Calculations on Mg3MnFe2Pt6 (Cmmm) with r²SCAN (remark: not the ground state) yield a mean Mn–neighbor distance (12 nearest neighbors) of 2.746 Å.
Calculations on Ni10CoMn (C2/m) with r²SCAN yield a mean Mn–neighbor distance (12 nearest neighbors) of 2.489 Å and a mean Co–neighbor distance (12 nearest neighbors) of 2.471 Å.